Relaxed structures from a DFT study of the aqueous cleavage of the Ti-O bond of Ti(OH)3-OTi(OH)3 (a cluster model of TiO2) by water; 3 further explicit waters, hydrolysis

They can include metastable forms and fragments. Learned potentials proposed many of the starting structures.

The products' complex (14 H, 11 O and 2 Ti atoms, singlet), relaxed in B3LYP-D4 in a continuum of water:
27
pbc="F F F"
O -1.593 1.717 -3.614
Ti -1.283 0.923 -2.188
O 0.752 -1.503 -0.113
O -2.864 0.203 -1.453
O -0.047 -0.489 -2.406
Ti 1.543 -0.262 1.507
O 3.205 -0.94 1.155
O 2.012 1.04 2.694
O 1.883 1.072 -0.188
O 0.817 -1.52 2.635
O -0.473 2.092 -0.901
O -2.495 -0.954 0.948
O -0.409 0.651 1.391
H 0.502 -1.107 -1.003
H 0.001 -2.059 0.145
H -3.741 0.315 -1.848
H 3.39 -1.701 0.583
H 1.391 1.614 3.169
H 1.073 1.526 -0.556
H 0.739 -2.459 2.402
H -1.159 -0.001 1.279
H 2.328 0.653 -0.941
H -0.491 3.057 -0.992
H -2.274 -1.888 0.812
H -2.712 -0.601 0.044
H -0.531 1.309 0.662
H 0.434 -0.689 -3.222

The reactants' complex (14 H, 11 O and 2 Ti atoms, singlet), relaxed in B3LYP-D4 in a continuum of water:
27
pbc="F F F"
O 0.884 1.282 -3.249
Ti 0.771 0.955 -1.408
O 0.255 2.695 -0.952
O 2.25 0.855 -0.224
O -0.6 0.043 -0.752
Ti -1.069 -1.394 0.423
O -2.709 -1.782 -0.324
O -1.276 -2.431 1.947
O 0.843 -0.737 1.537
O 0.046 -2.586 -0.552
O -1.88 0.227 1.632
O -0.922 2.692 1.468
O 1.58 -1.051 -2.009
H 1.112 0.536 -3.824
H 0.788 3.469 -1.197
H 2.478 1.67 0.251
H -2.93 -1.456 -1.21
H -0.495 2.776 0.575
H 1.465 -0.199 0.984
H 0.384 -3.374 -0.102
H 1.36 -1.491 1.857
H -1.514 1.159 1.558
H -1.957 0.036 2.579
H -1.637 3.346 1.475
H 2.525 -1.17 -1.83
H 1.097 -1.743 -1.463
H -0.849 -2.327 2.81
